Calculated properties

| compound | case | functional | remark | calculated Γ-point electronic gap of the cell in the reaction's final state [eV] |
|---|---|---|---|---|
| ZnSnO3 in the amorphous state | reaction Sn-O + HF → Sn-F + H-O of one molecule with one Sn-O bond, at one 1.96 Å bond picked as typical, with the attacked Sn bonded to 5 O, and the leaving O to 1 Sn and 2 Zn at angles of 110° and 112° to the bond | PBE0-D3(BJ) on r2SCAN+rVV10 geometries | a learned potential made the glass; the molecule falls apart with no barrier; the attacked bond doesn't fully break | 3.22 |